First-principles data

## Hg2GeSe2S2 (C2)
r2SCAN, averaged at 300 K results
mean hole mass: 0.57 mₑ

## orthorhombic ordered GaI0.5Br0.5 (Amm2, no. 38)
r2SCAN+D4, averaged at 300 K results
mean hole mass: 0.41 mₑ